First-principles data

| Crystal | Symmetry | Case | Theory | Remark | Result |
|---|---|---|---|---|---|
| cubic VRhGe | F-43m | - | r2SCAN meta-GGA | - | mean atomic volume 16 Å³ per atom |
| Cr4Ru | I4/m | -1% biaxial strain in the (001) plane | HSE06 hybrid DFT | without LO-TO splitting | maximum zone-center phonon frequency (no LO-TO splitting) 347 cm-1 |
| trigonal Pd2In3 | P-3m1 | - | HSE06 hybrid DFT | - | frequency of the lowest Γ-point optical mode (negative values denote imaginary frequencies) 88.15 cm-1 |
| tetragonal Nb4Cr | I4/m | - | DFT (PBEsol) | - | bulk modulus B 192 GPa |